Simulation summary

Q: What does DFT-r2SCAN give for MgGa2SiN4 [I-42m] (at 300 K)?
A: The κL ∥ a (within one 100 nm grain) is 29 W/(m·K), the b-axis lattice thermal conductivity of a single 100 nm grain is 29 W/(m·K) and the c-axis κph within one 100 nm crystallite is 23 W/(m·K).

Q: What does DFT-r2SCAN give for Ta2Ir2InSb [I-42d]?
A: The 1D u_rms(Ta) at 298 K is 0.056 Å, the 1D u_rms(Ir) at 298 K is 0.057 Å, the 1D u_rms(In) at 298 K is 0.064 Å and the 1D u_rms(Sb) at 298 K is 0.060 Å.

Q: What does DFT-r2SCAN give for K2PtS2 [Immm, No. 71] (300 K)?
A: The 3rd-order/2nd-order force ratio in percent for thermal displacements with classical statistics is 20, the % of heat-carrying phonon scattering from 4ph processes is 12 and the coherences' conductivity κC as a percentage of total lattice thermal conductivity is 3.

Q: What does r2SCAN+U give for V2SiO4 [Pnma, No. 62] (600 K)?
A: The median heat-carrier MFP is 33 nm, the median group velocity of heat-carrying phonons is 3.9 km/s and the thermal-conductivity-weighted median phonon lifetime is 7.7 ps.

Q: What does HSE06+SOC give for negative charge carriers (e⁻) in Sr4Hf3TiO12 [P-1, No. 2]?
A: The maximum PF/τ at room temperature is 7.1 ×10¹⁰ W/(m K² s), the maximum PF/τ at 600 K is 13 ×10¹⁰ W/(m K² s) and the maximum PF/τ at 900 K is 20 ×10¹⁰ W/(m K² s).

Q: What does r2SCAN+U and HSE06 give for SrCaMnGaO5 [C2, No. 5]?
A: The highest electromechanical coupling k² in the thickness-shear mode is 3.9 %, the largest effective transverse piezoelectric coefficient of a clamped film is 0.78 C/m2 and the max. energy harvesting FoM is 4.4 GPa.

Q: What does r2SCAN+U and HSE06 give for Bi6FeNb3O18 [P1] (remark: signs depend on the cell's orientation)?
A: The piezoelectric constant e31 is 0.64 C/m2, the piezoelectric constant e32 is 0.45 C/m2, the piezoelectric constant e33 is 1.28 C/m2, the piezoelectric constant e34 is -0.05 C/m2, the piezoelectric constant e35 is 0.18 C/m2 and the piezoelectric constant e36 is -0.14 C/m2.

Task: estimate the r2SCAN+U and HSE06 result for In2MoSbO8 [Cmmm].
Answer: electronic part of the relative permittivity (εel) 4.63, vibrational part of the static dielectric constant 13.8, n 2.15, birefringence 0.314, reflectivity below the band gap 0.134 and electronic polarizability 19.1 Å³ per formula unit

Q: What does r2SCAN+SOC give for Na2YbCdSb2 [Pmc2_1, No. 26] (remark: The undoped crystal's own electrons and holes change the coefficient by 10 μV/K or more up to 10²¹ per cm³ at 300 K, up to 10²¹ at 600 K and up to 10²¹ at 900 K, and the second set's often at heavier doping and lower temperature too. Those values, of which some even have their sign reversed, hang on the overlap, and on giving electrons and holes the same relaxation time. r2SCAN can close a real gap. HSE06 gives these bands a gap of 0.68 eV; The holes are so heavy that they may hop rather than move in bands, which the calculation assumes)?
A: The intrinsic c-axis conductivity normalised by the relaxation time τ at room temperature is 4.2 ×10¹⁸ per Ω m s, the intrinsic c-axis conductivity normalised by the relaxation time τ at 600 K is 13 ×10¹⁸ per Ω m s and the intrinsic c-axis conductivity normalised by the relaxation time τ at 900 K is 21 ×10¹⁸ per Ω m s.

Task: estimate the r2SCAN+SOC result for SrCaGe [Pnma, No. 62] (remark: The undoped crystal's own electrons and holes change the coefficient by 10 μV/K or more up to 10¹⁸ per cm³ at 600 K and up to 10¹⁹ at 900 K, and the second set's often at heavier doping and lower temperature too. Those values, of which some even have their sign reversed, hang on the gap, and on giving electrons and holes the same relaxation time. r2SCAN usually makes a gap too narrow. HSE06 gives these bands a gap of 0.86 eV).
Answer: intrinsic thermopower at 600 K -335 μV K⁻¹ and intrinsic thermopower at 900 K -270 μV K⁻¹

Q: What does r2SCAN+U give for Sr3YCoO6 [R-3c, No. 167] (600 K)?
A: The frequency at 50% cumulative lattice thermal conductivity is 75 cm-1 and the frequency at 90% cumulative lattice thermal conductivity is 221 cm-1.

Q: What does r2SCAN+rVV10 give for AuInSe2 [I-42m, No. 121] (300 K)?
A: The median group speed of heat-carrying modes in the direction of poorest heat conduction is 1.1 km/s and the median phonon scattering time for heat-carrying modes in the direction of poorest heat conduction is 36 ps.